[HSE06 hybrid DFT] SrCaAg (space group I4mm): theoretical VBM–CBM gap = 0.00 eV
[r2SCAN+SOC] BaGa3Al4 (space group P4/mmm), neutral H interstitial, 32-atom cell, from the pure elements (remark: doubtful: it includes the strain energy of another functional's geometry): formation enthalpy = 0.61 eV
[PBEsol+DMFT] Ni₂Cu (space group C2/c), (001)-oriented surface, 6.1 Å thick film: largest persistent d-electron local moment in the paramagnet = 0.514 Bohr magnetons, maximum equal-time d-shell moment = 1.024 Bohr magnetons, quasiparticle mass enhancement factor m*/m_b = 3.167
[DFT (PBEsol)] CrPd₆Sn (space group P4/mmm), neutral Sn vacancy (VSn), 32 atoms/cell: density of states N(E) averaged over approximately E_F ± 0.4 eV = 1.043 states/eV per atom, spin polarisation near the Fermi level = 39.35 %, net spin magnetization integrated over the cell = 9.835 Bohr magnetons, maximum spin magnetic moment on a single atom = 2.762 Bohr magnetons
[SevenNet-l3i5 (machine-learned potential)] NaLiY₂F₈ (space group Cmcm): heat of formation = -3.75 eV atom⁻¹
[DFT (PBEsol)] PdAu₂Sn₂Sb₂ (space group C2/m), (010)-oriented surface, 10.6 Å thick film: density of states N(E) averaged over approximately E_F ± 0.2 eV = 0.464 states/eV per atom
[DFT (PBEsol)] alpha-Y₂NCl₃, Br-for-Cl substitution (BrCl) (3-fold site), 1 of 12 replaced: energy of substitution = 0.53 eV
[r2SCAN meta-GGA] LiScTiRuO₆ (space group P2₁) (remark: doubtful: the cell and its end members may not have kept one structure): formation energy referenced to the Pmc21 phases of LiScTi₂O₆ and LiScRu₂O₆ = 3.519 meV/atom
[r2SCAN meta-GGA] α-Ga₂O₃ (space group R3̄c), Nb-for-Ga substitution (NbGa), 1 of 16 replaced (remark: doubtful): maximum spin magnetic moment on a single atom = 1.088 Bohr magnetons
[DFT (PBEsol)] Ti₄Au₄Al₃In (space group Imm2): polycrystalline transverse sound velocity = 2.429 km/s, Θ_D (elastic) = 318.2 K
[HSE06 hybrid DFT] EuHBr (space group P4/nmm), (100)-oriented surface, 8.1 Å thick film: maximum spin magnetic moment on a single atom = 6.730 Bohr magnetons
[PET-MAD-S 1.6 (machine-learned potential)] PdTaF₆ (space group C2/m) (remark: doubtful: it includes the strain energy of another functional's geometry): heat of formation = -2.73 eV atom⁻¹
[PET-MAD-S 1.6 (machine-learned potential)] Ca₂LaCu (space group P4mm): polycrystalline shear modulus in the Voigt-Reuss-Hill approximation = 14.84 GPa, E_VRH = 37.71 GPa, single-crystal elastic constant C11 = 54.12 GPa, single-crystal elastic constant C12 = 10.45 GPa, single-crystal elastic constant C13 = 17.97 GPa, single-crystal elastic constant C33 = 45.15 GPa
[DFT (PBEsol)] AgAuCl₄, free-standing 2D crystal: electron affinity (EA) = 5.72 eV
[r2SCAN meta-GGA] TaZn₂ (space group P6₃/mmc), In-for-Zn substitution (InZn) (6-fold site), 1 of 24 replaced: density of states N(E) averaged over approximately E_F ± 0.4 eV = 0.462 states/eV per atom
[DFT-LDA] BaIrPtGa2 (space group P4/nmm), (100) surface, 10.9 Å film (remark: doubtful: it includes the strain energy of another functional's geometry): γ_surf = 1.21 J m⁻²